[PET-OMAD-S (machine-learned potential)] HfZr2TiSi4 in Pm, #6, (001) biaxial strain, ε = -2%: average volume per atom = 16.0 Å³ per atom
[PBE+U] Li2Gd3Au7Sn2 in Pnnm, #58: average volume per atom = 21.3 Å³ per atom
[WC] Cd2SeTe in P-4m2, #115, (001) biaxial strain, ε = +3%: average volume per atom = 31.3 Å³ per atom
[MACE-MPA-0 (machine-learned potential)] MgPd3 in Cmmm, -3.6% uniaxial strain along [001]: average volume per atom = 15.6 Å³ per atom